First-principles data

| compound | space group | system | method | remark | result |
|---|---|---|---|---|---|
| Cs2TeS2 | Cmc2_1 | - | HLE16 | doubtful | m_e* 0.83 m₀ |
| Li4NiZn3 | P4/mmm | - | DFT-r2SCAN | - | N(E) within ~0.2 eV of E_F 0.377 states/eV per atom |
| Rb4Au2HCl | P2/m | - | DFT-r2SCAN | - | largest normal-mode wavenumber at the simulation cell's Brillouin-zone center 447.5 1/cm |
| HgSnSe | Cmme | at 6 GPa | AM05 | - | N(E) within ~0.2 eV of E_F 0.144 states/eV per atom |